PBE+D3(BJ) gives a 2D sheet of CuSnO2 (P4mm, No. 99) (5-layer) (remark: doubtful) a density of states N(E) averaged over approximately E_F ± 0.2 eV of 0.437 states/eV per atom.

DFT-PBE gives a Cl atom occupying a S lattice site (Cl_S) (site 2 of 5) in a sheet of ordered Hf0.4Zr0.6S2 (1 out of 20) (remark: doubtful) a total magnetization of the cell of 0.332 Bohr magnetons and a highest spin magnetic moment among all atomic sites of 0.034 Bohr magnetons.

LAK gives Mg2HfTiO6 (P4/mmm) (remark: doubtful: it includes the strain energy of another functional's geometry) a formation energy from the elements of -2.82 eV/atom.

RPBE predicts that the (10-10) facet of Hf2CrN3 (P-3m1, No. 164) (5.5 Å thick film) (remark: doubtful: it includes the strain energy of another functional's geometry) has a surface energy σ of 2.20 J/m2.

DFT-PBE gives a neutral O vacancy defect (Vac_O) (next to 3 Al and 1 Zn) in ordered ZnGa0.5Al1.5O4 (R-3m, No. 166) (28-atom simulation cell, with respect to the elemental phases) (remark: doubtful: it includes the strain energy of another functional's geometry) an E_f of 5.66 eV.

DFT-PBE predicts that a C atom occupying a N lattice site (C_N) (site 3 of 5) in GaAl2B2N5 (R3m, No. 160) (dopant: C, 20%) has a lattice parameter a of 2.937 Å, a c-axis lattice parameter of 37.04 Å, an average distance from the impurity site to its closest neighbour of 1.577 Å and a ΔV/V (per-atom volumes) of 2.467 %.

optB88-vdW gives a 2D sheet of ordered InSe0.5S0.5 (R3m, No. 160) (1 monolayer) (remark: doubtful) a valence band maximum below the vacuum level of 6.27 eV.

DFT-PBE gives a P atom occupying a S lattice site (P_S) (next to 2 Zn) in ordered Mg0.5CdZn0.5SO (Amm2, No. 38) (1 out of 8) a total magnetization of the cell of 0.945 Bohr magnetons and a highest spin magnetic moment among all atomic sites of 0.220 Bohr magnetons.

DFT (LDA) predicts that a neutral S vacancy defect (Vac_S) (site 1 of 7) in ordered WS1.75Se0.25 (Pm, No. 6) (24-atom simulation cell, with respect to the elemental phases) (remark: doubtful: it includes the strain energy of another functional's geometry) has an E_f of 3.68 eV.

PBE+D3(BJ) gives a 2D sheet of 2H-stannic sulfide (2-layer) an E_vac − E_CBM of 5.23 eV. In the lab, SnS2 (P-3m1) shows an electron affinity of 4.16 eV (single crystal, 300 K, slight surface contamination, possible band bending, XPS and IPES).

DFT-PBEsol predicts that the (010) facet of FeGeSi (Ima2, No. 46) (11.4 Å thick film) has a work function of 4.87 eV.

DFT-r2SCAN predicts that ordered ScAl0.5Ga1.5 (R-3m, No. 166) has a formation energy from the elements of -0.58 eV/atom.

DFT (LDA) gives ReCoSi2 (P21) a density of states N(E) averaged over approximately E_F ± 0.2 eV of 0.419 states/eV per atom.

DFT-PBE gives the (311) facet of fcc elemental ruthenium (6.9 Å thick film) a surface energy σ of 2.93 J/m2.

DFT (LDA) predicts that a neutral Hg vacancy defect (Vac_Hg) (next to 1 S and 3 Te) in ordered HgS0.5Te0.5 (P63mc, No. 186) (32-atom simulation cell, with respect to the elemental phases) (remark: doubtful: it includes the strain energy of another functional's geometry) has an E_f of 1.52 eV.

DFT-PBEsol predicts that AlSnN2Br (I-4m2, No. 119) has a m_e* of 0.07 m0.

DFT-PBEsol gives GaAlAs2 (Cm) (under -0.8% of biaxial strain in the (100) plane ({0001} on the underlying hexagonal axes)) a calculated largest E_g near the Fermi energy of 0.968 eV and a calculated energy gap between occupied and unoccupied states of 0.968 eV.

DFT-HSE06 predicts that a 2D sheet of ordered AlTe0.5Se0.5 has a calculated energy band gap of 2.50 eV.

DFT (LDA) gives the (010) facet of HfPdSi (Pnma, No. 62) (7.7 Å thick film) a work function of 4.61 eV.

DFT-PBEsol predicts that a neutral Cu vacancy (site 3 of 6) in Cu8Sb3As (P4mm) (24-atom cell, from the pure elements) has an E_f of 0.19 eV.

DFT (LDA) gives zinc-blende Si0.5Ge0.5 (F-43m, No. 216) (remark: doubtful: it includes the strain energy of another functional's geometry) a formation energy from the elements of 0.03 eV/atom.

PBEsol+D3(BJ) gives an Al atom occupying a Cd lattice site (Al_Cd) in wurtzite cadmium monosulfide (P63mc, No. 186) (1 out of 18) (remark: doubtful: it includes the strain energy of another functional's geometry) a substitutional energy of -0.05 eV.

MACE-MPA-0 (machine-learned potential) predicts that a C atom occupying a N lattice site (C_N) in w-boron nitride (1 out of 36) has a substitutional energy of 2.90 eV.

rev-vdW-DF2 predicts that ordered HfS0.5Se1.5 (Pm, No. 6) has a m_e* of 0.43 m0.

DFT-PBE gives ordered In0.5Ga0.5P0.5As0.5 (R3m, No. 160) (at a (0001) biaxial strain of -0.75%, indices referred to the ordered structure's axes) a calculated energy gap between occupied and unoccupied states of 0.170 eV.

DFT (LDA) gives a 2D sheet of NbMoSe4 (Pmma, No. 51) (1 monolayer) a work function of 5.86 eV.

DFT (LDA) predicts that the (10-10) facet of Ti3CN2 (P-3m1, No. 164) (5.2 Å thick film) (remark: doubtful: it includes the strain energy of another functional's geometry) has a surface energy σ of 3.65 J/m2.

DFT-PBE predicts that HfZrGeSiO8 (I-4) has a m_e* of 1.56 m0.

revPBE+D3(BJ) predicts that a neutral Ga vacancy defect (Vac_Ga) in CuPt-ordered In0.5Ga0.5Sb (R3m, No. 160) (28-atom simulation cell, with respect to the elemental phases) (remark: doubtful: it includes the strain energy of another functional's geometry) has an E_f of 2.48 eV.

DFT-PBEsol gives a neutral Pb vacancy defect (Vac_Pb) (next to 4 Se and 2 Te) in ordered PbSe0.5Te0.5 (P4mm, No. 99) (32-atom simulation cell, with respect to the elemental phases) an E_f of 2.20 eV.

HSE06@PBE gives a 2D sheet of Bi2Te2S (R3m, No. 160) (2-layer) (remark: doubtful) a valence band maximum below the vacuum level of 4.85 eV.

DFT-r2SCAN gives a neutral Hf vacancy defect (Vac_Hf) in ordered Hf0.5Ti0.5C (R-3m, No. 166) (28-atom simulation cell, with respect to the elemental phases) an E_f of 9.31 eV.